At the DFT (r2SCAN) level, B<sub>2</sub>Ni<sub>7</sub>Sc<sub>3</sub> (space group R-3m, No. 166) shows a resistivity times mean free path along worst axis of 15.6 ×10⁻¹⁶ Ω m².
At the DFT (r2SCAN) level, titanium(II) sulfide (space group I4<sub>1</sub>md, No. 109) shows a resistivity times mean free path along worst axis of 649 ×10⁻¹⁶ Ω m².
At the r²SCAN+U level, CoLa<sub>2</sub>O<sub>6</sub>Pd (space group R-3, No. 148) shows a nearest neighbours (Pd–O) of 2.01 Å, a nearest neighbours (Co–O) of 2.04 Å and a nearest neighbours (La–O) of 2.38 Å.
According to DFT (r2SCAN), EuKO<sub>3</sub>Pd (space group C2/m, No. 12) has a shear modulus of 46.0 GPa, a Young's modulus of 116 GPa, a Poisson ratio of 0.26, a density of 6.28 g/cm³, a hydrostatic bulk modulus of 70.7 GPa and a universal anisotropy index of 1.8.
According to r²SCAN+rVV10 shifted to the HSE06 gap, Cs<sub>2</sub>MnSnTe<sub>4</sub> (space group Fddd, No. 70) has a theoretical onset above band gap of 0.07 eV, an onset of direct absorption at 10 per μm of 2.15 eV, a direct absorption at 589 nm of 8.6 per μm and an efficiency of an ideal solar cell 0.5 μm thick by direct absorption of 27.1 %.
At the r²SCAN+rVV10 level, Cl<sub>6</sub>KTaTl (space group P-31c, No. 163) shows a net magnetic moment of 0.1 μB/atom.
At the r²SCAN+rVV10 level, C<sub>14</sub>H<sub>12</sub>F<sub>3</sub>NO<sub>4</sub> (space group P-1, No. 2) shows an energy above hull of 291 meV/atom, a cohesive energy of 4.99 eV/atom and a density of 1.59 g/cm³.
According to DFT (r2SCAN), Al<sub>2</sub>Cu<sub>4</sub>MgZn (space group P4/mmm, No. 123) has a formation energy of -0.2 eV/atom.
According to DFT (r2SCAN), monoclinic palladium diselenide has an electrons per atom (filled shells, Pd 4d) of 9.0, a band centre from the valence band top (filled shells, Pd 4d) of -2.87 eV, an electrons per atom (filled shells, Se 4p) of 4.2 and a band centre from the valence band top (filled shells, Se 4p) of -3.59 eV.
At the DFT (r2SCAN) level, La11Co5In (space group C2/m) shows an electrons per atom (filled shells, La 5d) of 2.3, a band centre from the Fermi level (filled shells, La 5d) of -1.57 eV, an electrons per atom (filled shells, La 4f) of 0.2, a band centre from the Fermi level (filled shells, La 4f) of -1.36 eV, an electrons per atom (filled shells, Co 3d) of 7.9 and a band centre from the Fermi level (filled shells, Co 3d) of -1.64 eV.
At the DFT (r2SCAN) level, Fe3GaSi2 (space group P6/mmm) shows a bulk modulus of 150 GPa.
According to hybrid DFT (HSE06), AgF<sub>6</sub>InPd (space group P4<sub>2</sub>nm, No. 102) has a theoretical least direct gap of 2.95 eV.
According to DFT (r2SCAN), C<sub>2</sub>ScTi (space group P6<sub>3</sub>/mmc, No. 194) has an interband ε2 (0.5 eV) of 11, an interband ε2 (0.75 eV) of 8.2, an interband ε2 (1 eV) of 6.2, an interband ε2 (1.25 eV) of 5.1, an interband ε2 (1.5 eV) of 6.8 and an interband ε2 (2 eV) of 13.
At the DFT (r2SCAN) level, CoCu<sub>3</sub>S<sub>4</sub> (space group I-42m, No. 121) shows a resistivity times mean free path along worst axis of 15.0 ×10⁻¹⁶ Ω m² and a spin polarisation of current of 78 %.
At the r²SCAN+rVV10 shifted to the HSE06 gap level, C9H6EuN3O7 (space group P-1) shows a refractive index at 589 nm (at 15° from a) of 1.85, a refractive index at 589 nm (at 33° from c) of 2.35 and a refractive index at 589 nm (at 32° from b) of 1.99.
At the r²SCAN+U level, Fe<sub>9</sub>O<sub>16</sub>Ti<sub>3</sub> (space group P-1, No. 2) shows a magnetisation of 0.075 T.